(110) Be₂SnSiP₄ surface [I-4], P termination above BeSi, from the bulk band edges | HSE | electron affinity: 4.30 eV
Rb2NaCoF6 [Immm], (110) surface, ending in half a plane of Rb over F, from the bulk band edges | r2SCAN+U | electron affinity: 3.50 eV
(110) BiMnSnO₆ surface [P4₂nm], O termination above O, O and Bi₂Mn₂Sn₂O₆, from the bulk band edges | r²SCAN | electron affinity: 6.13 eV
(10-10) Y₂ScN₃ surface [P-3m1], YN termination above ScN, from the bulk band edges | r²SCAN | electron affinity: 2.95 eV
(001) Cs₂CoO₃ surface [Cmce], a half layer of O termination above Co, from the bulk band edges | HSE | electron affinity: 2.25 eV
(01-120) Zn₅Se₄S surface [R3m], Zn₅Se₄S termination above Zn₅Se₄S, from the bulk band edges | r²SCAN | electron affinity: 4.04 eV
Sr4Bi2O [I4/mmm], (101) surface, ending in Sr over Bi, from the bulk band edges | r2SCAN+rVV10 | electron affinity: 1.64 eV
(11-20) ScTiSbO₆ surface [P-31c], 2 O termination above O, from the bulk band edges | HSE | electron affinity: 4.10 eV
(110) alpha-sodium antimony disulfide surface, Na termination above S, from the bulk band edges | r²SCAN | electron affinity: 2.97 eV
(001) Zn₂SnSiP₄ surface [I-4], a half layer of P termination above ZnSi, from the bulk band edges | HSE | electron affinity: 4.20 eV
(110) phosphorus pentafluoride surface [I4/m], F termination above F and PF, from the bulk band edges | HSE | electron affinity: 2.83 eV
(10-11) rhombohedral boron carbide surface, a half layer of B termination above C, from the bulk band edges | HSE | electron affinity: 4.65 eV
BaAs2 [Pc], (010) surface, ending in half a plane of Ba over 2 As, Ba and As, from the bulk band edges | HSE | electron affinity: 2.38 eV
(001) copper(II) hexafluoroantimonate surface [P-1], F termination above F and SbF, from the bulk band edges | HSE | electron affinity: 6.72 eV
(001) potassium barium phosphate surface [Pnma], Ba termination above 2 O, from the bulk band edges | r²SCAN | electron affinity: -1.23 eV
(001) copper selenophosphate surface [I-42m], a half layer of Cu termination above 2 Se, from the bulk band edges | r²SCAN | electron affinity: 4.32 eV
Ca4PtO6 [R-3c], (10-11) surface, ending in O over 2 Ca, from the bulk band edges | HSE | electron affinity: 0.22 eV
(10-12) hexagonal barium titanate surface, 2 O termination above BaO (out of Ba₄O₄), Ti and O, from the bulk band edges | r²SCAN | electron affinity: 3.67 eV; vs measured: BaTiO3 (phase not stated): electron affinity 3.82 eV (conduction band minimum relative to vacuum)
(10-10) MgZnSe₂ surface [P3m1], ZnSe termination above MgSe, from the bulk band edges | HSE | electron affinity: 4.08 eV
(-111) AgBSe₂ surface [P-1], Ag termination above Se, from the bulk band edges | HSE | electron affinity: 4.00 eV
(11-20) BaZnMnF₆ surface [P312], F termination above F and F, from the bulk band edges | r2SCAN+U | electron affinity: 2.29 eV
(010) CaNb₂O₄ surface [Pbcm], Ca termination above 4 O, from the bulk band edges | r²SCAN | electron affinity: 0.44 eV
(20-1) SiSeS surface [C2/m], S termination above Se, from the bulk band edges | r2SCAN+rVV10 | electron affinity: 3.66 eV
(10-11) NiPdF₆ surface [R-3], a half layer of Ni termination above F, from the bulk band edges | HSE | electron affinity: 7.25 eV
(001) Sb₈Se₉S₃ surface [P-1], 2 Se termination above 2 Sb and Se, from the bulk band edges | r2SCAN+rVV10 | electron affinity: 4.22 eV
(110) NiSi₆₄ surface [P-43m], NiSi₁₆ termination above 16 Si, from the bulk band edges | r²SCAN | electron affinity: 4.46 eV
(11-20) LaMnSbO₆ surface [P312], O termination above O and O, from the bulk band edges | HSE | electron affinity: 3.94 eV
HoFeO3 [Pnma], (001) surface, ending in 2 O over O, from the bulk band edges | HSE (remark: 4f levels left out) | electron affinity: 2.93 eV
(100) TcP₃ surface [Pnma], P termination above Tc, from the bulk band edges | HSE | electron affinity: 4.54 eV
(0001) KGdS₂ surface [R-3m], a half layer of K termination above S, from the bulk band edges | HSE | electron affinity: -0.70 eV
(111) Gd₅Y₃O₁₂ surface [I2₁2₁2₁], 3 O termination above 3 O and 3 O, from the bulk band edges | r²SCAN | electron affinity: 1.77 eV
(001) kotoite-type cadmium orthoborate surface, Cd termination above 2 O, from the bulk band edges | r²SCAN | electron affinity: 3.13 eV